DFT results

Compound  Space group  Functional  Result
ZrPd₅Si  P4/mmm, tetragonal  RPBE  adsorption energy of OH by RPBE -0.93 eV; adsorption energy of H less that of OH by RPBE 0.63 eV
YCoGa₅  P4/mmm, tetragonal  RPBE  adsorption energy of OH by RPBE -0.86 eV
ZrBr(0001) slab  R-3m, rhombohedral  RPBE  adsorption energy of OH by RPBE 0.48 eV; adsorption energy of OOH by RPBE 4.98 eV; adsorption energy of OH less that of OOH by RPBE -4.5 eV
NdPt₂Zn₉(110) slab  I4₁/amd, tetragonal  RPBE  adsorption energy of OH by RPBE -0.99 eV; adsorption energy of Cl by RPBE -1.74 eV; adsorption energy of Cl less that of OH by RPBE -0.758 eV